Simulation summary

When a nearest-neighbor Cl_O–Zn_Al pair in sapphire (Al2O3) (most stable geometry for each charge state) is calculated with DFT-HSE06 (remark: not checked against measurements), the change in formation energy at a hydrostatic volume change of -1.5% (charge 0) is 392 meV, the change in formation energy at a hydrostatic volume change of +1.5% (charge 0) is -384 meV, the change in formation energy at -2% biaxial strain in the (001) plane (charge 0) is 851 meV, the change in formation energy at +2% biaxial strain in the (001) plane (charge 0) is -823 meV, the change in formation energy at -1% strain under uniaxial stress along [100] in the most favourable orientation (charge 0) is 126 meV and the change in formation energy at +1% strain under uniaxial stress along [100] in the most favourable orientation (charge 0) is -160 meV.
We ran DFT-HSE06 on Bi on Si's site next to Pt on Si's site in diamond cubic Si in Fd-3m (in its lowest form at each charge) (remark: the spin is unsure) and found that its change in formation energy at a hydrostatic volume change of -1.5% (charge +1, Fermi level at the valence band top) is 128 meV, its change in formation energy at a hydrostatic volume change of +1.5% (charge +1, Fermi level at the valence band top) is -125 meV, its change in formation energy at +2% biaxial strain in the (001) plane in the most favourable orientation (charge +1, Fermi level at the valence band top) is -180 meV and its change in formation energy at -1% strain under uniaxial stress along [110] in the most favourable orientation (charge +1, Fermi level at the valence band top) is 58 meV.
We ran DFT-HSE06 on C on O's site next to Ta on Hf's site in monoclinic HfO2 in P21/c (in its lowest form at each charge) (remark: not checked against measurements) and found that its change in formation energy at a hydrostatic volume change of -1.5% (charge -1, Fermi level at the valence band top) is 53 meV, its change in formation energy at a hydrostatic volume change of +1.5% (charge -1, Fermi level at the valence band top) is -26 meV, its change in formation energy at -2% biaxial strain in the (001) plane (charge -1, Fermi level at the valence band top) is 79 meV, its change in formation energy at +2% biaxial strain in the (001) plane (charge -1, Fermi level at the valence band top) is -29 meV, its change in formation energy at -1% strain under uniaxial stress along [100] (charge -1, Fermi level at the valence band top) is 49 meV and its change in formation energy at +1% strain under uniaxial stress along [100] (charge -1, Fermi level at the valence band top) is -43 meV.
When a nearest-neighbor B_Ga–Ga_i pair in GaN (most stable geometry for each charge state) is calculated with DFT-HSE06 (remark: not checked against measurements), the change in formation energy at a hydrostatic volume change of -1.5% (charge +1, Fermi level at the valence band top) is 264 meV, the change in formation energy at a hydrostatic volume change of +1.5% (charge +1, Fermi level at the valence band top) is -258 meV, the change in formation energy at -2% biaxial strain in the (001) plane (charge +1, Fermi level at the valence band top) is 690 meV, the change in formation energy at +2% biaxial strain in the (001) plane (charge +1, Fermi level at the valence band top) is -536 meV, the change in formation energy at -1% strain under uniaxial stress along [100] in the most favourable orientation (charge +1, Fermi level at the valence band top) is 92 meV and the change in formation energy at +1% strain under uniaxial stress along [100] in the most favourable orientation (charge +1, Fermi level at the valence band top) is -111 meV.
We ran DFT-HSE06 on a nearest-neighbor F_O–Li_Be pair in wurtzite BeO (most stable geometry for each charge state) (remark: not checked against measurements) and found that its change in formation energy at a hydrostatic volume change of -1.5% (charge +1, Fermi level at the valence band top) is 138 meV, its change in formation energy at a hydrostatic volume change of +1.5% (charge +1, Fermi level at the valence band top) is -142 meV, its change in formation energy at -2% biaxial strain in the (001) plane (charge +1, Fermi level at the valence band top) is 392 meV, its change in formation energy at +2% biaxial strain in the (001) plane (charge +1, Fermi level at the valence band top) is -322 meV, its change in formation energy at -1% strain under uniaxial stress along [100] in the most favourable orientation (charge +1, Fermi level at the valence band top) is 66 meV and its change in formation energy at +1% strain under uniaxial stress along [100] in the most favourable orientation (charge +1, Fermi level at the valence band top) is -65 meV.
We ran DFT-HSE06 on a nearest-neighbor Mg_C–Mg_C pair in diamond (C) (most stable geometry for each charge state) and found that its change in formation energy at a hydrostatic volume change of -1.5% (charge -2, Fermi level at the valence band top) is 790 meV, its change in formation energy at a hydrostatic volume change of +1.5% (charge -2, Fermi level at the valence band top) is -779 meV, its change in formation energy at -2% biaxial strain in the (001) plane in the most favourable orientation (charge -2, Fermi level at the valence band top) is 1548 meV, its change in formation energy at +2% biaxial strain in the (001) plane in the most favourable orientation (charge -2, Fermi level at the valence band top) is -2349 meV, its change in formation energy at -1% strain under uniaxial stress along [110] in the most favourable orientation (charge -2, Fermi level at the valence band top) is 201 meV and its change in formation energy at +1% strain under uniaxial stress along [110] in the most favourable orientation (charge -2, Fermi level at the valence band top) is -730 meV.
We ran DFT-HSE06 on a nearest-neighbor V_O–H_i pair in cuprite Cu2O (most stable geometry for each charge state) (remark: not checked against measurements) and found that its change in formation energy at a hydrostatic volume change of -1.5% (charge -1, Fermi level at the valence band top) is -173 meV, its change in formation energy at a hydrostatic volume change of +1.5% (charge -1, Fermi level at the valence band top) is 155 meV, its change in formation energy at -2% biaxial strain in the (001) plane in the most favourable orientation (charge -1, Fermi level at the valence band top) is -164 meV, its change in formation energy at +2% biaxial strain in the (001) plane in the most favourable orientation (charge -1, Fermi level at the valence band top) is -65 meV, its change in formation energy at -1% strain under uniaxial stress along [110] in the most favourable orientation (charge -1, Fermi level at the valence band top) is -52 meV and its change in formation energy at +1% strain under uniaxial stress along [110] in the most favourable orientation (charge -1, Fermi level at the valence band top) is -12 meV.
When a nearest-neighbor Al_Si–N_O pair in α-quartz SiO2 (most stable geometry for each charge state) is calculated with DFT-HSE06 (remark: the pair may not be bound; the supercell may bias an open shell's anisotropy; not checked against measurements), the change in formation energy at a hydrostatic volume change of -1.5% (charge -1, Fermi level at the valence band top) is 40 meV, the change in formation energy at a hydrostatic volume change of +1.5% (charge -1, Fermi level at the valence band top) is -41 meV, the change in formation energy at -2% biaxial strain in the (001) plane (charge -1, Fermi level at the valence band top) is 115 meV, the change in formation energy at +2% biaxial strain in the (001) plane (charge -1, Fermi level at the valence band top) is -130 meV, the change in formation energy at -1% strain under uniaxial stress along [100] in the most favourable orientation (charge -1, Fermi level at the valence band top) is 11 meV and the change in formation energy at +1% strain under uniaxial stress along [100] in the most favourable orientation (charge -1, Fermi level at the valence band top) is -56 meV.
We ran DFT-HSE06 on a nearest-neighbor Si_As–V_Ga pair in GaAs (most stable geometry for each charge state) and found that its change in formation energy at a hydrostatic volume change of -1.5% (charge -2, Fermi level at the valence band top) is -105 meV, its change in formation energy at a hydrostatic volume change of +1.5% (charge -2, Fermi level at the valence band top) is 79 meV, its change in formation energy at +2% biaxial strain in the (001) plane in the most favourable orientation (charge -2, Fermi level at the valence band top) is -202 meV, its change in formation energy at -1% strain under uniaxial stress along [110] in the most favourable orientation (charge -2, Fermi level at the valence band top) is -206 meV and its change in formation energy at +1% strain under uniaxial stress along [110] in the most favourable orientation (charge -2, Fermi level at the valence band top) is -72 meV.
We ran DFT-HSE06 on a nearest-neighbor N_C–Sc_Si pair in 4H-SiC (most stable geometry for each charge state) (remark: not checked against measurements) and found that its change in formation energy at a hydrostatic volume change of -1.5% (charge 0) is 142 meV, its change in formation energy at a hydrostatic volume change of +1.5% (charge 0) is -139 meV, its change in formation energy at -2% biaxial strain in the (001) plane (charge 0) is 453 meV, its change in formation energy at +2% biaxial strain in the (001) plane (charge 0) is -476 meV, its change in formation energy at -1% strain under uniaxial stress along [100] in the most favourable orientation (charge 0) is 56 meV and its change in formation energy at +1% strain under uniaxial stress along [100] in the most favourable orientation (charge 0) is -112 meV.